Calculated properties

At the HSE06 level, SnSi5 [Cmc21] (on the lattice of GeSi5) shows a calculated energy band gap of 0.70 eV.